DFT results

Within transition-state theory on rev-vdW-DF2//r2SCAN+rVV10, the reaction O-H* + Ge2H6 → O-GeH3* + GeH4 on amorphous HfO$_2$ surface bearing 6.7 OH groups per nm² (1.19 nm² cell, gas at 10 Pa) (remark: not checked against measurements; one patch of a glass that a learned potential made) is found to have an Arrhenius activation energy for desorption of the gaseous product at 250 °C of 0.23 eV and a log10 of the first-order rate constant for desorption of the gaseous product in s⁻¹ at 250 °C of 11.8.
The reaction O-H* + SiH2I2 → O-SiH2I* + HI at a full inhibitor layer of (dimethylamino)trimethylsilane (bound by SiMe3(NMe2) + H* → SiC3H9* + C2H7N; 2.8 per nm²), less one molecule per cell, on amorphous SiO$_2$ surface bearing 4.1 OH groups per nm² (1.45 nm² cell) was studied in rev-vdW-DF2//r2SCAN+rVV10 (remark: not checked against measurements; from a constrained structure, not a true saddle; one patch of a glass that a learned potential made; the slab has a lower form), where its saddle-point energy relative to the isolated reactants equals 0.48 eV, its activation barrier from the adsorbed state equals 0.96 eV and its ΔE$_{TS}$, inhibited minus uninhibited surface, each at its best site equals 0.23 eV.
Within transition-state theory on r2SCAN+rVV10, the reaction LaCp3 → C15H14La* + H* (by C-H scission, with the H going to the surface's N; LaCp3 = tris(cyclopentadienyl)lanthanum) on bare TiN(100) (1.16 nm² cell, gas at 10 Pa) (remark: this method missed its lab check on sticking probabilities; the product can fall back, so it assumes a further step that takes 1 s; with estimated vibrations) is found to have a log10(net TOF / s⁻¹) at 150 °C, without competing reactions of -7.1, a log10(net TOF / s⁻¹) at 250 °C, without competing reactions of -8.2, a log10(net TOF / s⁻¹) at 350 °C, without competing reactions of -9.1 and a log10(net TOF / s⁻¹) at 450 °C, without competing reactions of -9.8.
Within transition-state theory on r2SCAN+rVV10, H2O adsorbed on a full inhibitor layer of butanoic acid (bound by nPrCOOH → C4H7O2* + ½ H2; 6.1 per nm²) on clean Cu(111) (1.48 nm² cell, gas at 10 Pa) (remark: this method missed its lab check on layers' densities and losses; includes a rearrangement of the surface; may be too slow, as its settled product isn't used) is found to have a log10 θ$_{eq}$ of the intact molecule at 250 °C, neglecting reactions of -5.4.
The reaction Ru(EtCp)2 → C14H17Ru* + H* (by C-H scission, on the surface's metal atoms; Ru(EtCp)2 = bis(ethylcyclopentadienyl)ruthenium) on (110) face of tungsten with a half monolayer of atomic oxygen adsorbed in threefold hollow positions (2×1 periodicity) (1.13 nm² cell) was studied in r2SCAN+rVV10, where its Bader charge of the reacting W atom at the transition state equals 0.61 e, its Bader charge of the reacting C atom at the transition state equals -0.44 e and its Bader charge of the reacting H atom at the transition state equals -0.07 e.
A full inhibitor layer of benzenethiol (bound by PhSH → C6H5S* + ½ H2) on clean Ru(0001) (1.57 nm² cell, 1.9 molecules per nm²) was studied in RPBE//r2SCAN+rVV10 (remark: r2SCAN+rVV10 missed its lab check on layers' densities and losses), where its mean reaction energy, ΔE$_{rxn}$, per molecule equals -1.72 eV.